GGA-PBEsol gives the point defect Al_Cu in Cu2SiTe4 (P-42m) (1 of 8 replaced) a density of states within about 0.4 eV of the Fermi energy of 0.562 states/eV per atom.
r2SCAN meta-GGA gives TaRu2In (P4/mmm) a cell length a of 3.183 Å and a unit-cell parameter c of 6.349 Å.
HSE12 gives the (010) InAl4As3Sb2 surface (Cm) (4.2 Å thick film) (remark: doubtful: it includes the strain energy of another functional's geometry) a surface energy σ of 0.54 J/m2.
DFT-LDA predicts that the point defect V_In⁰ in In2GaAlAs4 (P-4m2) (cell size N_atoms = 32) has a theoretical energy gap between occupied and unoccupied states of 0.000 eV.
DFT-LDA predicts that InGaAl6P4As4 (Imm2) (remark: doubtful: it includes the strain energy of another functional's geometry) has an E_f of -0.46 eV atom⁻¹.
r2SCAN meta-GGA predicts that Mo substituting for W (site 4 of 4) in NbW4AlN6 (P3m1) (25% Mo) has a cell length a of 2.991 Å, a unit-cell parameter c of 18.19 Å, an average distance from the dopant site to its 4 nearest neighbors of 2.021 Å and a relative change in mean atomic volume of 0.179 %.
r2SCAN meta-GGA gives a (100) film of Cs3Rb2I5 (about 8 Å thick ({211} on the underlying cubic axes), with Na for the outermost Cs) an ionization potential of 6.07 eV.
DFT-LDA gives In substituting for Al in YAlGeO5 (Pbam) (1 in 4) a theoretical maximum bandgap in the neighbourhood of the Fermi energy of 3.370 eV and a theoretical energy gap between occupied and unoccupied states of 3.370 eV.
HSE06 hybrid DFT gives the (001) Fe2Pt2Pd5 surface (C2/m) (7.8 Å thick film) a work function Φ of 4.48 eV.
HSE06 hybrid DFT predicts that the point defect V_Sr⁰ in Sr3Ir4Sn4 (I-42m) (cell size N_atoms = 33) has a density of states within about 0.4 eV of the Fermi energy of 0.432 states/eV per atom.
GGA-PBEsol gives Zr2GaN (R3m) a volume of 15.8 A^3/atom.
HSE06 hybrid DFT gives RbMgBiCl6 (P312) a theoretical maximum bandgap in the neighbourhood of the Fermi energy of 4.964 eV and a theoretical energy gap between occupied and unoccupied states of 4.964 eV.
PET-OMat-S (machine-learned potential) predicts that the point defect Sn_In in NiCu2In (P4/mmm) (1 of 8 replaced) has a substitution energy of -0.08 eV.
HSE06 hybrid DFT predicts that the point defect V_Zn⁰ (site 1 of 2) in MgIr4Zn2Ga (P4/mmm) (cell size N_atoms = 32) has a density of states within about 0.4 eV of the Fermi energy of 0.371 states/eV per atom.
r2SCAN meta-GGA predicts that the (001) surface of ScGe2 (Cmcm) (9.4 Å film) has a work function Φ of 4.12 eV.
HSE06 hybrid DFT gives the (0001) Rh2Pd surface (P-3m1) (6.6 Å thick film) a work function Φ of 4.93 eV.
MGGAC predicts that the point defect V_Sn⁰ (6-fold site) in KNaSn2Cl6 (R3) (cell size N_atoms = 40) has a theoretical maximum bandgap in the neighbourhood of the Fermi energy of 1.048 eV and a theoretical energy gap between occupied and unoccupied states of 0.946 eV.
PET-OMat-S (machine-learned potential) gives Ru3Ni3GeSi2 (P-62m) an E_f of -0.39 eV atom⁻¹.
HSEsol predicts that the (010) surface of Ga2AlP3 (Cc) (17.3 Å film) has a theoretical VBM–CBM gap of 1.74 eV.
MACE-MPA-0 (machine-learned potential) gives the point defect Re_Nb in wolframite InNbO4 (1 of 4 replaced) a substitution energy of 4.24 eV.
r²SCAN+D3(BJ) predicts that GeS2 (P42/nmc) has a strong optical absorption onset E_onset at 10 μm⁻¹ of 3.797 eV, a R at 589 nm of 21.25 % and a n(589 nm) of 2.710. As measured, GeS2 (amorphous) has a refractive index of 2.2 (at 589 nm).
r2SCAN meta-GGA predicts that the point defect V_N⁰ (site 1 of 2) in Ga6N2P3As (P3m1) (cell size N_atoms = 36) has a theoretical energy gap between occupied and unoccupied states of 0.000 eV.
GGA-PBEsol predicts that SrNi2Ge2 (Fmmm) (remark: doubtful: it relaxed to a cell whose proportions differ from the given one's by over 8%) has a volume of 17.3 A^3/atom.
r2SCAN meta-GGA gives the (10-10) Y3MnAl3Si2 surface (P-62m) (11.8 Å thick film) (remark: not the ground state; doubtful: it includes the strain energy of another functional's geometry) a surface energy σ of 1.37 J/m2.
HSE06 hybrid DFT predicts that the (101) Zr4ZnGa surface (P4/mcc) (8.2 Å thick film) has a work function Φ of 3.54 eV.
HSE06 hybrid DFT gives the (100) KMoPO5Cl surface (P4/nmm) (9.7 Å thick film) a highest spin moment of any atom of 0.490 μ_B.
PET-MAD-S 1.6 (machine-learned potential) predicts that the (001) surface of Ba2InO4 (I4/mmm) (13.2 Å film) has a surface energy σ of 0.58 J/m2.
GGA-PBEsol predicts that GaAl3B4CN7 (P1) (intermediate pair) (remark: doubtful: the cells may differ in a second way, such as a distortion that only some of them made, so their differences needn't come from the stated change) has an E_int of the pair (< 0 for attraction) of -3.655 eV.
HSE06 hybrid DFT gives the (0001) Te surface (P3121) (6.0 Å thick film) a conduction band minimum below the vacuum level of 5.46 eV. Experiment gives Te (P3121) an electron affinity of 4.6 eV.
MVS predicts that the point defect Br_Pb⁰ in BaPbHgO2Br2 (Cm) (cell size N_atoms = 28) (remark: doubtful) has a theoretical maximum bandgap in the neighbourhood of the Fermi energy of 1.746 eV.
HSE06 hybrid DFT predicts that the point defect V_Cu⁰ (next to 3 Al, 10 Cu and 1 Ru) in RuNiCu9Al (P3m1) (cell size N_atoms = 36) has a density of states within about 0.4 eV of the Fermi energy of 0.391 states/eV per atom.
HSE06 hybrid DFT predicts that the (10-10) HfCuZn surface (P-62m) (5.8 Å thick film) has a density of states within about 0.2 eV of the Fermi energy of 0.714 states/eV per atom.